Calculated properties

Formula & Space group & System & Method & Average volume per atom [A^3/atom] \\
\hline
CoCu$_3$ & Cmmm & (001) in-plane biaxial strain of +1.5% & PBEsol & 11 \\